Simulation summary

hafnium oxide [Pca21], O_i-O_i pair, charge -1, spin 1/2, about C1 symmetry, nucleus: O with 1 O at 1.43 Å and 3 Hf at 2.08 to 2.69 Å, part of the defect, 3.0 Å from the atom with the most spin
functional: r²SCAN on HSE06 geometries
remark: this charge is never the stable one; the electron may be partly the host's own; in a test radical the isotropic part was over 25% off the all-electron value
isotropic ¹⁷O hyperfine constant A_iso: -0.09 MHz
axial component of the ¹⁷O hyperfine tensor, (A∥ − A_iso)/2: -0.42 MHz

amorphous oxide with a metal composition of In:Ga:Zn = 1:4:1, O atom (bonded to 1 In and 2 Ga at 1.82 to 2.16 Å), pristine structure from quench run 7
functional: r2SCAN
remark: such values missed their lab check; a learned potential made the glass
NQCC C_Q for ¹⁷O: 4.95 MHz
EFG asymmetry parameter η: 0.22

fluorinated wurtzite ZnO(10-10), with 11.9 F per nm², surface O atom (bonded to 4 Zn; 1.7 Å below the adsorbate-free surface's top heavy atom) beside reacted hexafluoroacetylacetone (enol) (split into C5HF6O2 (on Zn) and H (on O)), coverage 0.75 per nm²
functional: r²SCAN on r²SCAN+rVV10 geometries
remark: the surface is metastable, as it has a lower form; other products may be lower
initial-state Bader charge of O (no core hole): -1.23 e
Bader charge of O with the core hole (hole charge included): -0.78 e

quartz-type germanium dioxide, Hf_Ge defect, q = +1, S = 1/2, approximately C1 symmetry
functional: r²SCAN on HSE06 geometries
total germanium spin population: -0.02 electrons
total hafnium spin population: -0.02 electrons
total oxygen spin population: 1.04 electrons

reduced-density amorphous InGaZnO4 (ρ = 5.53 g cm⁻³), O atom (bonded to 4 In; 3.55 Å from the defect) at interstitial H (charge +1; as a hydroxyl; nearest metals Ga at 2.3 Å, Zn at 2.3 Å, Zn at 2.7 Å, Ga at 2.8 Å and In at 3.0 Å)
functional: r2SCAN
remark: such values missed their lab check; a learned potential made the glass; the sign means little, as η is near 1
NQCC C_Q for ¹⁷O: 1.97 MHz
EFG asymmetry parameter η: 0.99

α-cristobalite SiO2(101) with 4.9 single silanols per nm², loss peak (mostly the antisymmetric C-H stretch of CH3 bonded to Si) in the infrared difference spectrum (after less before, reacting groups only, field normal to the surface, 20 cm-1 line width) of the step O-SiMe3* + ZrCp(NMe2)3 → O-Zr(C5H5)(NMe2)2* + SiMe3(NMe2) (earlier: SiMe3(NMe2) binds at O-H and loses NMe2 as HNMe2), 1.6 nm² cell
functional: r²SCAN+rVV10
remark: not checked against measurements; the product may have lower forms
decrease in IR intensity per cell (single-line equivalent, matched by peak height): 13 km/mol

gaseous CO, name: carbon monoxide
functional: binary-encounter-Bethe (BEB) theory on G0W0 levels//ωB97X-D3(BJ)
remark: not checked against measurements
total electron-impact ionization cross section at 15 eV: 0.0389 Å²
total electron-impact ionization cross section at 20 eV: 0.431 Å²
total electron-impact ionization cross section at 30 eV: 1.37 Å²
total electron-impact ionization cross section at 50 eV: 2.31 Å²
total electron-impact ionization cross section at 70 eV: 2.65 Å²
total electron-impact ionization cross section at 100 eV: 2.75 Å²

ligand-exchange pathway from ZnCl2 + SiH2I2 to ZnClI + SiH2ClI in the gas phase
functional: PW6B95-D3(BJ)//ωB97X-D3(BJ)
remark: not checked against measurements
H(products) − H(reactants) at 298 K: -37.1 kJ/mol

ruthenium monosilicide [Pm-3m], La_Ru defect
functional: optB86b-vdW on r²SCAN geometries
remark: not checked against measurements
La impurity formation energy, referenced to bulk La and bulk Ru: 5.40 eV

clean GaAs(110), neutral Mg atom on Ga's site, 1.35 nm² cell
functional: r²SCAN+rVV10
remark: this method missed its lab check
energy change on moving the atom from the sixth layer to the top layer: -0.17 eV
total-energy difference E_2nd layer − E_6th layer: -0.18 eV
ΔE_seg(L6→L3), negative for favourable segregation: -0.03 eV
ΔE_seg (L6 → L4), <0 favourable: -0.01 eV

pre-reaction complex of the gas-phase protolysis MoCl2F3 + HF → MoClF4 + HCl, multiplicity = 2
functional: PW6B95-D3(BJ)//ωB97X-D3(BJ)
remark: not checked against measurements
relative enthalpy at 298 K (vs. separated reactants): -32.3 kJ/mol

hexagonal lanthanum oxide [P-3m1], Al_La-Hf_La pair, charge +1, C1 but nearly Cs symmetry, local vibrational mode: the 2nd highest of 5, mainly a stretch of O-Al
functional: PBEsol at r²SCAN's lattice
remark: its lab check passed, but had no case like this
harmonic vibrational frequency: 663 cm⁻¹

Si(100)-(2×1), with one F on each dimer atom, one impact of a neutral 25 eV Xe atom, incident along the normal, aimed at a point 0.1 Å from the highest Si atom, on a line that passes 0.59 Å from F 1.5 Å above the top and 0.10 Å from Si at the top, slab at 0 K, at the moment of the greatest force on the projectile
functional: r²SCAN+rVV10 on r²SCAN geometries
remark: not checked against measurements; one trajectory, not a mean
E_pot relative to the resting slab plus the isolated projectile: 4.18 eV

clean NiSi(010) surface (indexed in Pnma with b as the shortest axis), C atom (bonded to 3 H and N; one of 2 alike) of intact adsorbed SiH3(NMe2), θ = 0.89 nm⁻²
functional: PBEsol ΔSCF on r²SCAN+rVV10 geometries
remark: its lab check passed, but had no case like this; the thin slab distorts; the surface is metastable, as it has a lower form
C 1s BE (vs. E_F, one-point calibration to experiment): 285.94 eV

In-Zn-O in the amorphous phase (In:Zn at. ratio 1:5), O atom (bonded to 1 In and 3 Zn; 3.21 Å from the defect) at an O vacancy (charge 0; the missing O was bonded to 4 Zn; nearest metals Zn at 1.6 Å, Zn at 1.7 Å, Zn at 1.8 Å, Zn at 2.5 Å and In at 3.0 Å)
functional: r2SCAN
remark: such values missed their lab check; a learned potential made the glass; it may ionize in a larger cell
NQCC C_Q for ¹⁷O: 2.16 MHz
EFG asymmetry parameter η: 0.10

aluminum nitride [F-43m], substitutional Sn on the Al site at the (111) intrinsic stacking fault, in the q = +1 charge state
functional: PBEsol on rescaled r²SCAN geometries (VASP)
remark: not checked against measurements; uncertain by about 0.02 eV from the potential step across the fault
dopant segregation energy at the site closest to the fault plane, taken from the side of the polar fault with the lower dopant energy, negative values meaning segregation is favored: 0.370 eV
dopant segregation energy at the most favorable site near the fault, taken from the side of the polar fault with the lower dopant energy, negative values meaning segregation is favored: 0.121 eV

TiN(111)/orthorhombic Hf0.5Zr0.5O2/TiN(111) stack, Zr atom (bonded to 1 H at 2.05 Å and 6 O at 2.13 to 2.40 Å; bonded to the added H; 2.5 Å into the orthorhombic Hf0.5Zr0.5O2 from the electrode's outer plane that the polarization points towards) at interstitial H (1.8 Å into the orthorhombic Hf0.5Zr0.5O2 from the electrode's outer plane that the polarization points towards) in a stack
functional: PBEsol ΔSCF on r²SCAN geometries
remark: atoms' shifts narrowly missed their lab check; one small model of the interface; the stack's own moments are left out; a final state screened by an electron from the metal, up to 1 eV under the poorly screened one; the oxide's binding energies are probably too high
offset of the solid's Fermi-referenced Zr 3d binding energy from the vacuum-referenced Zr 3d ionization energy of gaseous ZrF4: -9.88 eV

aqueous speciation reaction [Mo(OH)4(H2O)2] + H3PO4 = [MoO(HPO4)(H2O)4] + H2O, ligand, in any protonation state: phosphate
functional: LC-ωPBE-D3(BJ)/SMD//B3LYP-D4 with no outer waters
remark: not checked against measurements, and ωB97M-V/SMD's mean absolute error on binding constants is 9.3 log units
log K at 25 °C: 7.0

hexagonal gallium nitride, Ca_Ga-Mn_Ga pair, net magnetization 3 μB (q = 0), 4 μB (q = -1)
functional: HISS
remark: this method missed its lab check
(-/0) acceptor level above the valence band: 1.34 eV
(-/0) acceptor level below the conduction band: 2.72 eV

hydroxyl-covered anatase TiO2(001) with a terminal OH density of 4.7 × 10¹⁴ cm⁻², surface Ti atom (bonded to 5 O and H; 1.7 Å below the adsorbate-free surface's top heavy atom) beside intact adsorbed trisilylamine, θ = 0.78 nm⁻²
functional: r²SCAN ΔSCF on r²SCAN+rVV10 geometries
remark: its lab check passed, but had no case like this; the real surface's full reconstruction is left out; its calibration, in a metal, may not carry over; less sure for a transition metal in a compound
Ti 2p3/2 core ionization energy (relative to the vacuum level of the surface with no adsorbate, calibrated using one experimental peak): 463.44 eV

one adsorbed Y atom on an Cu(100) substrate
functional: transition-state theory on PBEsol with r²SCAN+rVV10's prefactor
remark: the same calculation in r2SCAN+rVV10 missed its lab check on barriers
adatom hop rate per path along the easy diffusion direction at 25 °C: 1.7e+07 s⁻¹
adatom hop rate per path along the easy diffusion direction at 100 °C: 1.7e+08 s⁻¹
adatom hop rate per path along the easy diffusion direction at 250 °C: 2.5e+09 s⁻¹
adatom hop rate per path along the easy diffusion direction at 400 °C: 1.1e+10 s⁻¹

Ga-Zn-O in the amorphous phase (Ga:Zn at. ratio 1:2), O atom (neighbours Ga at 1.89 Å (which has 4 O), Ga at 1.90 Å (4 O), Zn at 1.97 Å (4 O)), quenched structure 5, no defects, broadening of 1 eV, energy axis shifted so the ZnO peak matches experiment
functional: r²SCAN with a full core hole
remark: not checked against measurements; a learned potential made the glass
O K-edge XAS peak cross-section (1st of 3 peaks): 1.17 Mb
X-ray absorption cross-section σ at the 2nd of 3 O K-edge peaks: 0.59 Mb
O K-edge absorption cross section at the 3rd of 3 peaks: 0.50 Mb

isolated Zr adatom at the A-type step (square microfacet) of Al(111)
functional: PBEsol
remark: the adatom is metastable, as it's lower once it enters or rearranges the surface
total-energy difference, adatom at the base of the step minus adatom on the terrace: -1.177 eV

hydrogenated amorphous silicon carbonitride (a-SiCN:H, 21 at.% H, Si46N32C26H28 cell), reaction Si-C + H2 → Si-H + H-C of one molecule with one Si-C bond, at one 1.9 Å bond picked for a low product, with the attacked Si bonded to 2 N and 2 C, and the leaving C to 3 Si at angles of 110° and 117° to the bond, in the product
functional: r²SCAN+rVV10
remark: the glass is a bond-switching model; other bonds change too
Si–C distance for the scissile bond (attacked to departing atom): 3.39 angstrom
distance between the attacked Si and the attacking H of the molecule: 1.44 angstrom
distance between the molecule's attacking and transferred hydrogen atoms: 1.94 angstrom
interatomic distance between the departing C and the migrating H: 1.08 angstrom

NH2/NH-bearing β-Si3N4(0001) (6.0 and 6.0 per nm² respectively) after 6.0 exchanges per nm² of NH2 for Cl, one impact of a neutral 25 eV Ar atom, perpendicular impact on a slab at 0 K, lateral offsets of 0.08 Å from H lying 0.7 Å above the uppermost host atom and 0.49 Å from N lying 0.1 Å below it, depth positive below that atom
functional: r²SCAN molecular dynamics
remark: one trajectory, not a mean
projectile depth after 35.9 fs: -1.17 angstrom
projectile depth after 44.3 fs: -0.77 angstrom
projectile depth after 87.8 fs: -0.32 angstrom
projectile depth after 123.7 fs: -1.28 angstrom
projectile depth after 169.5 fs: -3.03 angstrom
projectile depth after 199.6 fs: -4.28 angstrom

hydroxylated β-Ga2O3(010), with 5.8 terminal OH and 5.8 bridging OH per nm², surface Ga atom (bonded to 4 O, and to O of the adsorbate; 1.9 Å below the adsorbate-free surface's top heavy atom) beside the adsorbed product of the step OH* + EtOH → OEt* + H2O, coverage 0.73 per nm²
functional: PBEsol ΔSCF on r²SCAN+rVV10 geometries
remark: its lab check passed, but had no case like this; its calibration, in a metal, may not carry over; the product may have lower forms
Ga 2p3/2 core ionization energy (relative to the vacuum level of the surface with no adsorbate, calibrated using one experimental peak): 1122.32 eV

2H-WSe2:Sb (P63/mmc, [Sb] = 6.7×10²⁰ cm⁻³, 2.08% of Se sites), bulk layered compound, periodic impurities in the neutral charge state, lattice vectors from r2SCAN+rVV10 before doping, SOC off
functional: TASK on r²SCAN+rVV10 geometries
remark: the same calculation in HSE06 missed its lab check
theoretical change in the gap between the host-like VBM and CBM on doping: -0.052 eV

theta-alumina, Hf_Al-Hf_Al pair, charge +1, spin 1/2, on the Al site with 6 O at a mean 1.93 Å and the Al site with 6 O at a mean 1.93 Å, about Cs symmetry, nucleus: Hf with 6 O at 2.02 to 2.15 Å, part of the defect and with the most spin, mean of 2 alike
functional: DD-PBE0 on HSE06 geometries
Voronoi spin population of the atom: 0.345 electrons

unimolecular gas-phase decomposition of Co(SiH3)(CO)3 to Co(CO)3 + SiH3
functional: CCSD(T)//ωB97X-D3(BJ)
remark: not checked against measurements; some of this molecule's thresholds have a large triples correction; spin-contaminated
bond dissociation energy at 0 K: 2.70 eV

solid Ti2(C8H13O3)2(OiPr)6 (C8H13O3 has SMILES CC([O-])=CC(=O)OC(C)(C)C), molecular solid, P-1, 2 f.u. per primitive cell, assumed isostructural with the zirconium analogue
functional: rev-vdW-DF2
mean distance between bonded titanium and oxygen atoms: 1.982 angstrom
mean bridged Ti-Ti distance: 3.254 angstrom
minimum intermolecular C–H distance: 2.62 angstrom
minimum intermolecular O–H distance: 2.45 angstrom
intermolecular d_min(H···H): 2.19 angstrom

titanium carbide [Fm-3m], added Pd atom, occupying a C site after displacing its C atom
functional: r2SCAN
net Bader charge of palladium: -0.58 e
Pd site moment, m(Pd): 0 μ_B
V_rel: 21.0 Å³
d_min(Pd-C): 2.09 angstrom
d_min(Pd-Ti): 2.36 angstrom

amorphous In-Ga oxide (In:Ga = 1:2), In atom (with a share of the trapped electrons; neighbours O at 2.09, 2.12, 2.25 and 2.30 Å; nearest metal In at 2.82 Å; 2.74 Å from the defect) at interstitial H (charge -1; as a hydroxyl; nearest metals Ga at 2.5 Å, Ga at 2.6 Å, In at 2.7 Å, In at 3.2 Å and Ga at 3.2 Å)
functional: HSE06 ΔSCF on r²SCAN geometries
remark: not checked against measurements; a learned potential made the glass; metals trap two of the electrons, and in HSE06 such forms are almost never as stable as charge +1; without the cell's charged background, about 0.2 eV higher per unit of positive charge
E_B(In 3d) − ⟨E_B(In 3d, defect-free film)⟩: -0.63 eV